Computed values

Cs3TaO3(O2) (Pnma) was studied in r2SCAN+rVV10, where its formation energy equals -2.2 eV per atom.

Within r2SCAN, Y2ScSiC (Cmcm) is found to have a formation energy of -0.6 eV per atom.